{"compound": "EuIn2", "space_group": "P63/mmc", "method": "DFT-r2SCAN", "electrons per atom (filled shells, In 5p)": 2.0, "band centre from the Fermi level (filled shells, In 5p) [eV]": -2.48}
{"compound": "Zr2Ni2Al", "space_group": "P4/mbm", "method": "DFT-r2SCAN", "electrons per atom (filled shells, Zr 4d)": 3.2, "band centre from the Fermi level (filled shells, Zr 4d) [eV]": -2.38, "electrons per atom (filled shells, Ni 3d)": 8.8, "band centre from the Fermi level (filled shells, Ni 3d) [eV]": -2.31, "electrons per atom (filled shells, Al 3p)": 2.5, "band centre from the Fermi level (filled shells, Al 3p) [eV]": -2.64}